Calculations on KCuC2 [P4/mmm, No. 123] with HSE06 yield a theoretical minimum vertical band gap of 3.176 eV.
Calculations on ordered AlAs0.25Sb0.75 [P3m1, No. 156] (+3% axial strain along [0001] at fixed cross-section) with PBE0 yield a theoretical minimum vertical band gap of 1.514 eV.
Calculations on GaAl4As3Bi2 [R3m] with B1WC yield a theoretical minimum vertical band gap of 0.356 eV.
With r2SCAN+SOC, we obtain for MgPb3Sn2Te6 [P3m1, No. 156] (remark: doubtful: the gap is so narrow that the bands may be crossed or inverted) a theoretical minimum vertical band gap of 0.128 eV.
With HSE06, we obtain for CsRbKSb [F-43m] a theoretical minimum vertical band gap of 1.461 eV.
Calculations on ordered NaIn0.5Ga0.5H2 [Amm2, No. 38] with SOGGA11 yield a theoretical minimum vertical band gap of 1.042 eV.
Experiment gives unstrained SrO (NaCl type, Fm-3m) a smallest direct gap of 5.79 eV (single crystal, 2 K, direct gap at X point). With PBEsol+D3, we obtain for rocksalt SrO [Fm-3m, No. 225] (biaxial ε∥ = +2.4%, (110) plane) a theoretical minimum vertical band gap of 3.231 eV.
Calculations on PbCu2SiSe2Te2 [C2] with PBEsol yield a theoretical minimum vertical band gap of 0.763 eV.
Calculations on NaBrF2 [P63/mmc, No. 194] (at a pressure of 8 GPa) with DD-RSH-CAM yield a theoretical minimum vertical band gap of 5.105 eV.
Experimentally, NaInO2 (R-3m) has a band gap of 3.9 eV (powder). With mBJ, we obtain for NaInO2 [R3m, No. 160] a theoretical minimum vertical band gap of 4.265 eV.
Calculations on ordered Cs0.5Na0.5TaO3 [Fm-3m, No. 225] with r2SCANh yield a theoretical minimum vertical band gap of 3.290 eV.
Calculations on AgAu3Br3I [Cm, No. 8] with PBEsol yield a theoretical minimum vertical band gap of 1.807 eV.
Calculations on Ge5Si3 [Pm] (+1.2% biaxial strain in the (001) plane) with HSE06 yield a theoretical minimum vertical band gap of 0.766 eV.
Calculations on Pb3Sc4O9 [R-3, No. 148] with HSE06 yield a theoretical minimum vertical band gap of 3.384 eV.
Calculations on RbNa2H3 [Immm] (+1.5% uniaxial strain along [001]) with r2SCAN yield a theoretical minimum vertical band gap of 3.615 eV.
Calculations on AgCNS [Pnnm, No. 58] (biaxially strained by +1.5% in the (001) plane, cell otherwise fixed) with DD-RSH-CAM yield a theoretical minimum vertical band gap of 4.972 eV.
Calculations on BaAg2SnS4 [I222, No. 23] ([010] axis strained uniaxially by -1.2%) with B1WC yield a theoretical minimum vertical band gap of 2.155 eV.
Calculations on Ga3Al3TeSe2S3 [P31m, No. 157] (biaxial ε∥ = -2%, (0001) plane) with r2SCAN+rVV10 yield a theoretical minimum vertical band gap of 1.922 eV.
With AM05, we obtain for YAgS2 [P2/m, No. 10] a theoretical minimum vertical band gap of 2.012 eV.
With DD-RSH-CAM, we obtain for MgSnGe2O6 [R3] a theoretical minimum vertical band gap of 5.380 eV.
Calculations on TiSiC2 [Pmc21, No. 26] with vdW-DF3-opt2 yield a theoretical minimum vertical band gap of 0.765 eV.
Calculations on SrPdBr6 [R-3m, No. 166] with SOGGA11-X yield a theoretical minimum vertical band gap of 2.877 eV.
Calculations on HgZnSSe [R3m] with ωB97X yield a theoretical minimum vertical band gap of 5.509 eV.
With r2SCAN, we obtain for CaSnN2O8 [C2/m, No. 12] a theoretical minimum vertical band gap of 3.322 eV.